When interstitial N in rhombohedral YOF [R-3m] is calculated with DFT (r2SCAN) (remark: the guest may have taken a host atom's site), the Bader charge on N for defect charge state q = -3 is -1.84 e.

When the interfacial fluorine interstitial in coincidence-matched tetragonal MoSi2(110)/3C-SiC(111) with the SiC slab terminated by Si (minimum-energy interstitial site, 1 solute atom/0.71 nm², supercell matching 4:9 surface cells, rotation θ = 0.1°, ε(SiC) = -2%, -2.3%) is calculated with DFT (r2SCAN) (remark: not checked against measurements; an idealized interface, with no sites tried inside the SiC), the solute segregation energy from a bulk interstitial position in MoSi2 (negative for binding) is -4.80 eV.